Computed values

Formula  Symmetry  System  Functional  Result
PdCu2Al  F-43m  (110) surface, 6.3 Å thick  PET-MAD-S 1.6 (machine-learned potential)  surface energy γ 1.5 J/m^2
LiYCu2P2  P-3m1  (10-10) surface, 3.4 Å film  r2SCAN  E_vac − E_F 4.1 eV